According to PBEsol ΔSCF on r²SCAN+rVV10 geometries, a surface Ru atom (bonded to 9 Ru, and to C of the adsorbate; level with the adsorbate-free surface's top heavy atom) beside intact adsorbed ZrCp(NMe2)3 on bare Ru(0001) surface (areal coverage of 0.99 per square nanometer) (remark: its lab check passed, but had no case like this; partly dissociated, with a bond stretched by over 18%) has a core-level Ru 3d5/2 binding energy (from the Fermi level, calibrated to one measured line) of 279.61 eV and a core-level Ru 3d5/2 binding-energy shift (relative to the substrate's own line) of -0.38 eV.